* reaction Co(tmeda)Cl2(g) + 6 SiHCl3(g) → CoSi(s) + tmeda(g) + 5 SiCl4(g) + 3 H2(g), tmeda: tetramethylethylenediamine: r2SCAN+rVV10//rev-vdW-DF2 (remark: this method missed its lab check, putting depositions too far uphill) ΔE_rxn (electronic) -1.12 eV, ΔG_rxn (200 °C, each gas at 1 bar) -1.90 eV, ΔG_rxn (300 °C, each gas at 1 bar) -2.02 eV, ΔG_rxn (400 °C, each gas at 1 bar) -2.14 eV